{"compound": "orthorhombic H3NaO2", "space_group": "No. 61", "system": "neutral sodium vacancy, simulation box of 48 atoms", "method": "rVV10", "average outward relaxation of the first-neighbor shell around the defect [Å]": 0.037, "greatest distance moved by any host atom [Å]": 0.205}
{"compound": "hexagonal Hf2Sb3Zr3", "space_group": "No. 193", "system": "neutral antimony vacancy, simulation box of 32 atoms", "method": "r²SCAN", "average outward relaxation of the first-neighbor shell around the defect [Å]": -0.112, "greatest distance moved by any host atom [Å]": 0.416}
{"compound": "monoclinic AlAsB2P2", "space_group": "No. 4", "system": "neutral boron vacancy (next to 4 P), simulation box of 48 atoms", "method": "r²SCAN", "average outward relaxation of the first-neighbor shell around the defect [Å]": -0.156, "greatest distance moved by any host atom [Å]": 1.000}
{"compound": "Al6BP7", "space_group": "R3m", "system": "neutral Al vacancy (site 2 of 6), 42-atom cell", "method": "r²SCAN", "average outward relaxation of the first-neighbor shell around the defect [Å]": -0.162, "greatest distance moved by any host atom [Å]": 0.240}
{"compound": "MoIn2SbO8", "space_group": "Cmmm", "system": "neutral O vacancy (next to 2 In and 1 Sb), 24-atom cell", "method": "r²SCAN", "remark": "not the ground state", "average outward relaxation of the first-neighbor shell around the defect [Å]": 0.016, "greatest distance moved by any host atom [Å]": 0.128}
{"compound": "cubic Al16Ru7Ti6", "space_group": "No. 225", "system": "neutral ruthenium vacancy (site 1 of 2), simulation box of 29 atoms", "method": "r²SCAN", "average outward relaxation of the first-neighbor shell around the defect [Å]": -0.012, "greatest distance moved by any host atom [Å]": 0.367}
{"compound": "trigonal Al3AuLa3Si2", "space_group": "No. 157", "system": "neutral aluminum vacancy, simulation box of 27 atoms", "method": "r²SCAN", "average outward relaxation of the first-neighbor shell around the defect [Å]": 0.148, "greatest distance moved by any host atom [Å]": 0.284}
{"compound": "cubic LiRhSnZr", "space_group": "No. 216", "system": "neutral tin vacancy, simulation box of 32 atoms", "method": "r²SCAN", "average outward relaxation of the first-neighbor shell around the defect [Å]": -0.045, "greatest distance moved by any host atom [Å]": 0.143}
{"compound": "monoclinic Hf2Mg3N6Ti", "space_group": "No. 12", "system": "neutral magnesium vacancy (site 2 of 2), simulation box of 36 atoms", "method": "r²SCAN", "average outward relaxation of the first-neighbor shell around the defect [Å]": 0.085, "greatest distance moved by any host atom [Å]": 0.121}
{"compound": "tetragonal Ni4Sb4TiZr2", "space_group": "No. 121", "system": "neutral zirconium vacancy, simulation box of 33 atoms", "method": "r²SCAN", "average outward relaxation of the first-neighbor shell around the defect [Å]": 0.006, "greatest distance moved by any host atom [Å]": 0.080}
{"compound": "trigonal In2Mg3Pd4", "space_group": "No. 164", "system": "neutral palladium on the indium site, simulation box of 36 atoms", "method": "r²SCAN", "average outward relaxation of the first-neighbor shell around the defect [Å]": -0.038, "greatest distance moved by any host atom [Å]": 0.195}
{"compound": "Ti3MoC4", "space_group": "R-3m", "system": "neutral Ti-on-Mo antisite, 32-atom cell", "method": "r²SCAN", "average outward relaxation of the first-neighbor shell around the defect [Å]": -0.009, "greatest distance moved by any host atom [Å]": 0.011}